Task: estimate the optB86b-vdW result for tantalum diantimonide in C2/m.
Answer: magnetization M 0.00 μB/atom

Task: estimate the DFT (r2SCAN) result for CuSbS in Pmn21.
Answer: magnetization M 0.00 μB/atom

Q: What does DFT (r2SCAN) give for La5N9Si3 in Cmce?
A: The magnetization M is 0.00 μB/atom.

Task: estimate the DFT (r2SCAN) result for ordered ZrGe0.25Si0.75 in P2_1/m.
Answer: magnetization M 0.00 μB/atom

Q: What does DFT (r2SCAN) give for GeN4SiZn2 in P2_1?
A: The magnetization M is 0.00 μB/atom.

Task: estimate the DFT (r2SCAN) result for O8SnTi3 in P2/m.
Answer: magnetization M 0.00 μB/atom

Task: estimate the r²SCAN+rVV10 result for Bi2Zr in Pnnm.
Answer: magnetization M 0.00 μB/atom

Task: estimate the DFT (r2SCAN) result for Ru5Sc6 in Immm.
Answer: magnetization M 0.00 μB/atom

Task: estimate the r²SCAN+rVV10 result for I-copper tungsten selenide.
Answer: magnetization M 0.00 μB/atom

Task: estimate the DFT (r2SCAN) result for N2STh2 in P-3m1.
Answer: magnetization M 0.00 μB/atom

Task: estimate the DFT (r2SCAN) result for trigonal magnesium bismuthide.
Answer: magnetization M 0.00 μB/atom

Q: What does r²SCAN+rVV10 give for rock-salt radium sulfide?
A: The magnetization M is 0.00 μB/atom.

Q: What does DFT (r2SCAN) give for ReZr5 in C2/m?
A: The magnetization M is 0.00 μB/atom.

Task: estimate the DFT (r2SCAN) result for GeIrZr in Pnma.
Answer: magnetization M 0.00 μB/atom

Q: What does DFT (r2SCAN) give for ordered ZrGe0.5Si1.5 in C222_1?
A: The magnetization M is 0.00 μB/atom.

Task: estimate the DFT (PBEsol) result for SbSe7Sn4 in Cm.
Answer: magnetization M 0.00 μB/atom

Task: estimate the DFT (r2SCAN) result for Ba2IrO3 in Immm.
Answer: magnetization M 0.00 μB/atom

Task: estimate the hybrid DFT (HSE06) result for BeO3Zn2 in Imm2.
Answer: magnetization M 0.00 μB/atom

Q: What does DFT (r2SCAN) give for YAl3Ge3 in P63/mmc?
A: The magnetization M is 0.00 μB/atom.

Task: estimate the DFT (r2SCAN) result for NdIrGeSi in Cmcm (remark: 4f moments left out).
Answer: magnetization M 0.00 μB/atom

Q: What does DFT (r2SCAN) give for Tl2SeS in Fmmm?
A: The magnetization M is 0.00 μB/atom.

Q: What does DFT (r2SCAN) give for ilmenite-type cadmium metastannate?
A: The magnetization M is 0.00 μB/atom.

Task: estimate the DFT (r2SCAN) result for Dy3Ni7Be2 in R-3m (remark: 4f moments left out).
Answer: magnetization M 0.00 μB/atom

Q: What does hybrid DFT (HSE06) give for Ba5Nb4O15 in P-3m1?
A: The magnetization M is 0.00 μB/atom.